DFT results

According to hybrid DFT (HSE06), cubic BeMg3Te4 (space group P-43m) has a ΔEf of -0.9 eV per atom.
At the TM level, monoclinic RbCdIrBr4Cl2 (space group C2) shows a ΔEf of -1.0 eV per atom.
At the DFT-PBEsol level, hexagonal Pd2Si3 (space group P63/mmc) shows a ΔEf of -0.4 eV per atom.
According to PET-MAD-S 1.6 (machine-learned potential), rhombohedral TiTaAuC (space group R3m) has a ΔEf of -0.6 eV per atom.
According to DFT (r2SCAN), monoclinic CsRb2TlCl4 (space group P2/m) has a ΔEf of -2.0 eV per atom.
According to DFT-PBEsol, tetragonal ordered Sr0.5Ca0.5Te (space group P4/mmm) has a ΔEf of -1.7 eV per atom.
At the MS1 level, rhombohedral VFeO3 (space group R3) (remark: doubtful: it includes the strain energy of another functional's geometry) shows a ΔEf of -2.0 eV per atom.
According to PET-OMat-S (machine-learned potential), orthorhombic Sc2Ni2Ga (space group Immm) has a ΔEf of -0.6 eV per atom.
According to optB86b-vdW, orthorhombic Li6TePo2 (space group Immm) (remark: doubtful: it includes the strain energy of another functional's geometry) has a ΔEf of -0.9 eV per atom.
At the r²SCAN+rVV10 level, Cu2InAlO4 (space group C2/m) shows a ΔEf of -1.8 eV per atom.
At the SG4 level, cubic Zr2RuRh (space group Fm-3m) shows a ΔEf of -0.7 eV per atom.
According to DFT (r2SCAN), tetragonal Rb2NaIrCl6 (space group I4/m) has a ΔEf of -1.6 eV per atom.
At the vdW-DF3-opt1 level, trigonal Ta2NbMoP4 (space group P3m1) shows a ΔEf of -0.9 eV per atom.
According to DFT-PBEsol, tetragonal ordered Rb0.5Na0.25Li0.25Br (space group P4mm) has a ΔEf of -1.7 eV per atom.
According to SCAN, Cd4Al (space group Immm) (remark: doubtful: it includes the strain energy of another functional's geometry) has a ΔEf of 0.1 eV per atom.
At the DFT (r2SCAN) level, orthorhombic YZrB4 (space group Immm) shows a ΔEf of -0.8 eV per atom.
At the r²SCAN+SOC level, Ba3Rh6Zn2Cd (space group C2/m) (remark: doubtful: it includes the strain energy of another functional's geometry) shows a ΔEf of -0.3 eV per atom.
At the MACE-MPA-0 (machine-learned potential) level, trigonal La3In2Ga (space group P-3m1) shows a ΔEf of -0.5 eV per atom.
At the DFT (r2SCAN) level, Ga7AlAs7Bi (space group R3m) shows a ΔEf of -0.4 eV per atom.
According to DFT-PBEsol, monoclinic mercury(II) molybdate (HgMoO4) (space group C2/c) has a ΔEf of -1.5 eV per atom.
At the DFT (r2SCAN) level, monoclinic ordered KI1.5Br0.5 (space group C2/m) shows a ΔEf of -1.3 eV per atom.
According to MACE-MPA-0 (machine-learned potential), cubic Ba2SrNa (space group F-43m) has a ΔEf of 0.1 eV per atom.
According to HSE06+D3(BJ), triclinic Co2AsPO8 (space group P-1) has a ΔEf of -1.5 eV per atom.
At the DFT (LDA) level, AgSn4 (space group Ccce) (remark: doubtful: it includes the strain energy of another functional's geometry) shows a ΔEf of 0.0 eV per atom.
At the DFT (r2SCAN) level, orthorhombic Ti2VSi2Ge (space group Cmmm) shows a ΔEf of -0.4 eV per atom.
According to PET-MAD-S 1.6 (machine-learned potential), In6SbAs5 (space group Cm) has a ΔEf of -0.2 eV per atom.
At the SevenNet-l3i5 (machine-learned potential) level, trigonal Al6P2AsSb3 (space group P3m1) shows a ΔEf of -0.3 eV per atom.
According to BLYP, cubic NaBaYWO6 (space group F-43m) has a ΔEf of -3.0 eV per atom.
According to DFT (r2SCAN), rhombohedral Cd6MgS7 (space group R3m) has a ΔEf of -0.9 eV per atom.
According to r²SCAN+D3(BJ)+SOC, CaZn3Au4 (space group P4/mmm) (remark: doubtful: it includes the strain energy of another functional's geometry) has a ΔEf of -0.3 eV per atom.
At the hybrid DFT (HSE06) level, tetragonal Sc2AgAl (space group P4/mmm) shows a ΔEf of -0.4 eV per atom.
At the DFT (LDA) level, trigonal PbGeSi4 (space group P3m1) shows a ΔEf of 0.2 eV per atom.